We ran PBEsol on TiNbCo2Al10 (space group I4/mmm) and found that its volume is 15.0 Å³/atom.
When MgGa3 (space group Pm-3m) is calculated with PET-OMAD-S (machine-learned potential), the volume is 17.7 Å³/atom.
When Ni7Li4Cu (space group Pm) is calculated with MACE-MPA-0 (machine-learned potential), the volume is 11.5 Å³/atom.
When IrZnGa (space group P-62m) is calculated with PBEsol, the volume is 14.4 Å³/atom.